CFeN<sub>2</sub> [No. 63] / SevenNet-l3i5 (machine-learned potential) (remark: doubtful) / highest Γ-point phonon frequency of the simulation cell 2244 cm^-1
HNaSe [No. 99] / PET-OMAD-S+D3(BJ) (machine-learned potential) / highest Γ-point phonon frequency of the simulation cell 2278 cm^-1 / relative energy vs. the P4/nmm polymorph 64.75 meV/atom
Sn<sub>3</sub>Y [No. 123], constrained to the NpSn<sub>3</sub> lattice / PET-OMat-S (machine-learned potential) / highest Γ-point phonon frequency of the simulation cell 151.4 cm^-1
Al<sub>2</sub>N<sub>4</sub>SnZn [No. 8] / PBEsol / highest Γ-point phonon frequency of the simulation cell 696.1 cm^-1 / E − E(Pm order, 46% unlike pairs) -23.31 meV/atom